Calculated properties

Q: What does DFT-LDA give for WHfO$_4$ (space group Cmmm)?
A: The mean density of states in a window of roughly ±0.2 eV centred on E$_F$ is 0.740 states/eV per atom.

Task: estimate the LDA+SOC result for ordered TiSi$_{0.5}$Ge$_{0.5}$ (space group Pmmm).
Answer: mean density of states in a window of roughly ±0.2 eV centred on E$_F$ 0.618 states/eV per atom

Task: estimate the r2SCAN meta-GGA result for NiMo (space group Pm-3m) (on the lattice of NiFe).
Answer: mean density of states in a window of roughly ±0.2 eV centred on E$_F$ 1.233 states/eV per atom, average v$_F$ 3.994 10⁵ m/s and maximum local spin moment 0.003 μB

Q: What does DFT (PBEsol) give for NaBaNbBiO$_6$ (space group F$\bar{4}$3m)?
A: The mean density of states in a window of roughly ±0.2 eV centred on E$_F$ is 0.179 states/eV per atom.

Task: estimate the r²SCAN+rVV10 result for 1T-VTe2 (space group P-3m1).
Answer: mean density of states in a window of roughly ±0.2 eV centred on E$_F$ 0.723 states/eV per atom, average v$_F$ 2.473 10⁵ m/s, spin polarization around the Fermi energy 73.21 % and maximum local spin moment 1.614 μB

Q: What does revTPSS give for Ti$_2$Fe$_4$SnC (space group P4/mmm) (pressurized to 12 GPa) (remark: doubtful)?
A: The mean density of states in a window of roughly ±0.2 eV centred on E$_F$ is 0.139 states/eV per atom.

Task: estimate the r²SCAN+rVV10 result for Ta$_2$W (space group Fmmm) (ε_[100] = +0.75%, uniaxial).
Answer: mean density of states in a window of roughly ±0.2 eV centred on E$_F$ 0.874 states/eV per atom and average v$_F$ 5.854 10⁵ m/s

Task: estimate the DFT (PBEsol) result for LaRu$_2$Si$_2$ (space group I4/mmm).
Answer: mean density of states in a window of roughly ±0.2 eV centred on E$_F$ 0.440 states/eV per atom, direction-averaged Drude plasma frequency 4.325 eV, basal-plane Drude plasma energy ħω_p 3.440 eV, c-axis unscreened plasma energy 5.697 eV, ρ × λ (directional average) 15.28 10⁻¹⁶ Ω m² and ρ$_{0λ}$ within the basal plane 23.34 10⁻¹⁶ Ω m²

Q: What does DFT (PBE) give for HfSi3C2Ge2 (space group P3m1)?
A: The mean density of states in a window of roughly ±0.2 eV centred on E$_F$ is 0.276 states/eV per atom.

Task: estimate the DFT-LDA result for RuCo$_3$Ni (space group R3m).
Answer: mean density of states in a window of roughly ±0.2 eV centred on E$_F$ 1.359 states/eV per atom, spin polarization around the Fermi energy -37.30 % and maximum local spin moment 1.631 μB

Q: What does DFT (PBE) give for La2NiS4 (space group I4/mmm)?
A: The mean density of states in a window of roughly ±0.2 eV centred on E$_F$ is 0.725 states/eV per atom, the spin polarization around the Fermi energy is -49.91 % and the maximum local spin moment is 0.703 μB.

Q: What does DFT (PBE) give for ordered Ba$_{0.5}$Sr$_{0.5}$BiSb (space group Cm) (using the BaCaBi$_2$Sb$_2$ cell parameters)?
A: The mean density of states in a window of roughly ±0.2 eV centred on E$_F$ is 0.502 states/eV per atom.

Task: estimate the WC result for Mo$_2$CoNiSi$_2$ (space group R$\bar{3}$m).
Answer: mean density of states in a window of roughly ±0.2 eV centred on E$_F$ 0.895 states/eV per atom, spin polarization around the Fermi energy 18.84 % and maximum local spin moment 1.009 μB

Task: estimate the DFT-LDA result for FeB-type HfSi (space group Pnma) (+1.5% shear strain between [010] and [100]).
Answer: mean density of states in a window of roughly ±0.2 eV centred on E$_F$ 0.221 states/eV per atom, E$_{strained}$ − E$_{unstrained}$ 1.893 meV per atom and shear stress 2.476 GPa

Task: estimate the WC result for Mn$_6$ZnInC$_2$ (space group P4/mmm).
Answer: mean density of states in a window of roughly ±0.2 eV centred on E$_F$ 0.955 states/eV per atom, spin polarization around the Fermi energy -42.24 % and maximum local spin moment 1.728 μB

Task: estimate the DFT (PBE) result for OsAgS$_3$ (space group R3c) (-1% equibiaxial strain in (0001)).
Answer: mean density of states in a window of roughly ±0.2 eV centred on E$_F$ 0.677 states/eV per atom, E$_{strained}$ − E$_{unstrained}$ 1.297 meV per atom and avg. in-plane stress (+ = tension) -1.215 GPa

Q: What does r²SCAN+D3(BJ) give for InGa$_2$N$_2$As (space group P3m1) (pressurized to 6 GPa)?
A: The mean density of states in a window of roughly ±0.2 eV centred on E$_F$ is 0.144 states/eV per atom.

Task: estimate the revPBE result for Ru$_5$CoSi$_2$Ge (space group Amm2).
Answer: mean density of states in a window of roughly ±0.2 eV centred on E$_F$ 0.815 states/eV per atom, spin polarization around the Fermi energy 16.05 % and maximum local spin moment 0.868 μB

Q: What does DFT (PBEsol) give for TiTaRu$_2$ (space group P4/mmm) (-1% equibiaxial strain in (110))?
A: The mean density of states in a window of roughly ±0.2 eV centred on E$_F$ is 0.773 states/eV per atom, the average v$_F$ is 3.382 10⁵ m/s, the E$_{strained}$ − E$_{unstrained}$ is 3.759 meV per atom and the avg. in-plane stress (+ = tension) is -3.604 GPa.

Task: estimate the LDA (VWN) result for NbMo2 (space group Fmmm).
Answer: mean density of states in a window of roughly ±0.2 eV centred on E$_F$ 0.555 states/eV per atom and average v$_F$ 7.584 10⁵ m/s

Q: What does MS2 give for TaPtAs$_2$I$_2$ (space group Pm)?
A: The mean density of states in a window of roughly ±0.2 eV centred on E$_F$ is 0.403 states/eV per atom.

Q: What does r²SCAN+SOC give for SrGaAl2Si (space group P-3m1) (+2% uniaxial strain along [1-100], other dimensions held)?
A: The mean density of states in a window of roughly ±0.2 eV centred on E$_F$ is 0.312 states/eV per atom.

Task: estimate the DFT-LDA result for WVSi$_2$ (space group Pmc2$_1$) (using the WTiSi$_2$ cell parameters).
Answer: mean density of states in a window of roughly ±0.2 eV centred on E$_F$ 0.880 states/eV per atom, spin polarization around the Fermi energy 2.55 % and maximum local spin moment 0.141 μB

Task: estimate the PW91 result for Re$_3$B (space group Cmcm) (pressurized to 6 GPa).
Answer: mean density of states in a window of roughly ±0.2 eV centred on E$_F$ 0.548 states/eV per atom